Formula  Theory  Remark  Enthalpy of mixing ΔH_mix with respect to pure Fm-3m aluminum and Fm-3m cobalt [meV per atom]
beta-AlCo  MEAM (force field)  doubtful: the cell and its end members may not have kept one structure  -567.2